zinc-blende boron monophosphide [F4̄3m, no. 216]; GW (G0W0 from PBEsol); computed energy gap 1.92 eV [expt.: band gap 2.0 eV (298 K)]
Ba₂AlVO₆ [P4/mmm, no. 123]; DFT (PBE); computed energy gap 0.00 eV